First-principles data

We ran r²SCAN on BaCl$_6$Mg$_2$ (P-31m, No. 162) and found that its bulk modulus is 33 GPa.